Formula & Symmetry & Method & Remark & ΔE$_{f}$ [eV per atom] & experiment \\
\hline
AlCuW & P3$_{1}$12 & r²SCAN+SOC & - & 0.2 & - \\
Ni2Cu4Sn7Sb & Pm & r²SCAN & doubtful: it includes the strain energy of another functional's geometry & 0.0 & - \\
Al$_{8}$Au$_{2}$PdZnY$_{4}$ & Cm & PBEsol & - & -0.7 & - \\
PdNiSi & P$\bar{6}$2m & r²SCAN+rVV10 & - & -0.5 & - \\
Al$_{2}$Ga$_{5}$N$_{7}$ & Imm2 & PBEsol & - & -0.8 & - \\
LaYSi2O7 & C2 & r²SCAN & - & -3.5 & - \\
ZnTiO3 & P-1 & r²SCAN+D3(BJ) & - & -2.5 & ZnTiO3 (R-3): formation enthalpy -309.1 kcal/mol (298 K) \\
ZnAg$_{4}$Au$_{5}$ & P4/mmm & SevenNet-0 (machine-learned potential) & - & -0.1 & - \\